alpha-quartz SiO$_{2}$, Ge substitutional on Si adjacent to a F substitutional on O, charge 0, spin 1/2, about C1 symmetry, nucleus: Si with 4 O at 1.61 to 1.62 Å, 2.98 Å from the atom with the most spin by PBEsol on HSE06 geometries (remark: the isotropic part lacks core polarization) -> isotropic hyperfine interaction with the ²⁹Si nucleus 3.57 MHz, ²⁹Si anisotropic HFCC A$_{aniso}$ (A∥ = A$_{iso}$ + 2A_aniso) 0.50 MHz
4H-SiC (P6$_{3}$mc), Si monovacancy adjacent to a C monovacancy, 4H polytype, charge -3, spin 1/2, on the hexagonal site of C and the quasi-cubic site of Si, about Cs symmetry, nucleus: Si with 3 C at 1.90 to 1.95 Å, 3.06 Å from the atom with the most spin, mean of 2 alike by r2SCAN on HSE06 geometries (remark: the isotropic part lacks core polarization) -> isotropic hyperfine interaction with the ²⁹Si nucleus -65.3 MHz, ²⁹Si anisotropic HFCC A$_{aniso}$ (A∥ = A$_{iso}$ + 2A_aniso) -10.4 MHz
diamond cubic Si (Fd-3m), C on Si's site next to interstitial F, charge 0, spin 1/2, about Cs symmetry, nucleus: Si with 4 Si at 2.35 to 2.39 Å, 5.14 Å from the atom with the most spin by PBEsol on HSE06 geometries (remark: this charge is never the stable one; probably depends on the cell's size; the isotropic part lacks core polarization) -> isotropic hyperfine interaction with the ²⁹Si nucleus -43.3 MHz, ²⁹Si anisotropic HFCC A$_{aniso}$ (A∥ = A$_{iso}$ + 2A_aniso) -1.46 MHz
zinc-blende Si$_{0.5}$Ge$_{0.5}$, interstitial H atom adjacent to a B substitutional on Ge, an ordered alloy, charge -1, spin 1/2, about C3v symmetry, nucleus: Si with 1 H at 1.75 Å and 3 Ge at 2.37 Å, with the most spin by DD-PBE0 on HSE06 geometries (remark: this charge is never the stable one; probably depends on the cell's size; the isotropic part lacks core polarization) -> isotropic hyperfine interaction with the ²⁹Si nucleus -130 MHz, ²⁹Si anisotropic HFCC A$_{aniso}$ (A∥ = A$_{iso}$ + 2A_aniso) -26.5 MHz